a-SiO<sub>2</sub> with an OH site density of 4.1 sites/nm², reaction O-H* + MoO2Br2 → O-MoO2Br* + HBr at a full inhibitor layer of bis(dimethylamino)dimethylsilane (bound by SiMe2(NMe2)2 + H* → SiC4H12N* + C2H7N; 2.1 per nm²), less one molecule per cell,, supercell area of 1.45 nm² by HSE06-D3(BJ)//r2SCAN+rVV10 (remark: not checked against measurements; one patch of a glass that a learned potential made; the reference layer relaxed to a lower form; the slab has a lower form) → reaction energy (from the separated reactants to the adsorbed products) -0.29 eV, reaction energy (from the separated reactants to the separated products) -0.15 eV
a stack of WSe2, MoSe2 and WSe2 (bottom to top) in AbA CaC AcA stacking, sites lettered from the bottom, anions in capitals, strained to a common lattice by LDA (remark: not checked against measurements) → lattice constant 3.250 Å, electrostatic potential step (vacuum above minus below) 67.0 mV, out-of-plane 2D polarization (positive upward) 0.593 pC/m
AlMo<sub>3</sub> (Pm-3n), point defect Cu<sub>Mo</sub> by r2SCAN + defect scattering theory (remark: not checked against measurements) → residual resistivity in the dilute limit 55.5 μΩ cm per at.%
diamond cubic Si (Fd-3m), S on Si's site next to interstitial F, in its lowest form at each charge by DD-r2SCAN → relaxation volume (charge +1, Fermi level at the valence band top) 11.4 Å³, relaxation volume (charge +1, Fermi level at the conduction band bottom) 8.7 Å³, slope of the formation energy with tensile biaxial strain in the (001) plane (charge +1, Fermi level at the valence band top) -89 meV/%, slope of the formation energy with tensile strain under uniaxial stress along [110] (charge +1, Fermi level at the valence band top, minimum over orientations) -115 meV/%, slope of the formation energy with tensile strain under uniaxial stress along [110] (charge +1, Fermi level at the valence band top, maximum over orientations) 31 meV/%